Calculated properties

r²SCAN gives tetragonal CuZr<sub>2</sub> a modulus of elasticity in shear of 48 GPa and a tensile modulus of 126 GPa. r2SCAN+rVV10 gives SnPtSe [P2<sub>1</sub>3] a modulus of elasticity in shear of 63 GPa and a tensile modulus of 161 GPa. r2SCAN+rVV10 predicts that MgCs<sub>4</sub>Cl<sub>6</sub> [R-3c] has a modulus of elasticity in shear of 10 GPa and a tensile modulus of 25 GPa. r²SCAN gives LuLi<sub>3</sub>P<sub>2</sub> [P-3m1] a modulus of elasticity in shear of 60 GPa and a tensile modulus of 138 GPa.